Calculated properties

At the TASK level, H at a regular As–As bond near the interface of Al₂O₃ on In₀.₅Ga₀.₅As(001) with an As-terminated surface (In₀.₅Ga₀.₅As side of interface 2 with Al₂O₃ (lower In₀.₅Ga₀.₅As(001) face, As-terminated), distance 1.2 Å) (remark: one site in one model; a metastable level in HSE06; the passivant doesn't stay bonded at the defect; includes a wider rearrangement of the stack; the same calculation in HSE06 missed its lab check) shows a transition level above valence band of In0.5Ga0.5As (+1/0) of 0.71 eV.